Computed values

ordered Hf0.25Zr0.75Se2 (space group P-4m2); MACE-MPA-0 (machine-learned potential) (remark: without LO-TO splitting); highest optical phonon frequency at Γ 205 cm⁻¹
GaAl2P2As (space group P3m1); PBE0; computed lowest direct bandgap 3.060 eV